Calculations on a sulfur–sulfur defect pair (SO–SO) in zinc oxide (ZnO) (charge +1, spin 1/2, about Cs symmetry, nucleus: Zn with 3 O at 1.94 to 1.95 Å and 1 S at 2.28 Å, 2.28 Å from the atom with the most spin, mean of 2 alike) with HSE06 (remark: this charge is never the stable one; the isotropic part lacks core polarization) yield an a_iso(⁶⁷Zn) of -6.44 MHz and a ⁶⁷Zn anisotropic hyperfine constant b (A∥ = a + 2b) of -0.56 MHz.